Simulation summary

| crystal | space group | method | average electronic dielectric constant |
|---|---|---|---|
| SrCaAuBi | F-43m | r2SCAN+rVV10 and r2SCAN | 27.65 |